DFT results

K₂MoO₄ (#12) was studied in DFT (r2SCAN), where its average phonon frequency of the K atoms equals 125 cm⁻¹, its average phonon frequency of the Mo atoms equals 287 cm⁻¹ and its average phonon frequency of the O atoms equals 406 cm⁻¹.
Zr₅Sn₃B (#193) was studied in DFT (r2SCAN), where its phonon energy ħω below which 50% of the resistivity ρ(77 K) arises equals 12 meV.
Within DFT (r2SCAN), LiSrGaN₂ (#12) (calculated at 600 K) is found to have a phonon thermal conductivity along the a axis of 1.7 W/(m·K), a κ_L along b of 1.5 W/(m·K) and a c-axis phonon thermal conductivity k_ph of 1.6 W/(m·K).
Within HSE06+SOC, AsTeSe (#12) is found to have a carrier concentration n = p in the undoped material at 300 K of 6.4e+14 cm^-3, a carrier concentration n = p in the undoped material at 600 K of 2e+17 cm^-3 and a carrier concentration n = p in the undoped material at 900 K of 2.5e+18 cm^-3.
double perovskite Ba₂InTaO₆ was studied in DFT (r2SCAN), where its vibrational Helmholtz free energy at 50 K equals 53 meV atom⁻¹, its vibrational Helmholtz free energy at 100 K equals 51 meV atom⁻¹, its vibrational Helmholtz free energy at 200 K equals 38 meV atom⁻¹, its vibrational Helmholtz free energy at 298 K equals 16 meV atom⁻¹, its vibrational Helmholtz free energy at 600 K equals -89 meV atom⁻¹ and its vibrational Helmholtz free energy at 1000 K equals -285 meV atom⁻¹.
Within r2SCAN and r2SCAN+rVV10, SrAg₂SiSe₃S (#1) is found to have a high-frequency dielectric constant of 6.57, an ionic permittivity of 6.15, an index of refraction (n) of 2.56, an optical anisotropy Δn of 0.262, a sub-bandgap reflectance of 0.193 and an electronic part of the polarisability (α_el) of 29.6 Å³ per formula unit.
CsLaS₂ (#166) was studied in r2SCAN+rVV10, where its root-mean-square displacement of Cs along one axis at 0 K equals 0.048 Å, its root-mean-square displacement of La along one axis at 0 K equals 0.037 Å and its root-mean-square displacement of S along one axis at 0 K equals 0.055 Å.
Ba4Bi3SbO12 (C2/m) was studied in r2SCAN+SOC (remark: The undoped crystal's own electrons and holes change the coefficient by 10 μV/K or more up to 10¹⁸ per cm³ at 900 K, and the second set's often at heavier doping and lower temperature too. Those values hang on the gap, and on giving electrons and holes the same relaxation time. r2SCAN usually makes a gap too narrow. HSE06 gives these bands a gap of 1.33 eV), where its σ/τ in the direction of maximum conductivity at zero doping and T = 600 K equals 0.0020 ×10¹⁸ per Ω m s, its σ/τ in the direction of maximum conductivity at zero doping and T = 900 K equals 0.063 ×10¹⁸ per Ω m s, its undoped σ/τ along the second-best conducting axis at 600 K equals 0.0018 ×10¹⁸ per Ω m s, its undoped σ/τ along the second-best conducting axis at 900 K equals 0.058 ×10¹⁸ per Ω m s, its σ/τ (no doping, third principal direction, T = 600 K) equals 0.0014 ×10¹⁸ per Ω m s and its σ/τ (no doping, third principal direction, T = 900 K) equals 0.047 ×10¹⁸ per Ω m s.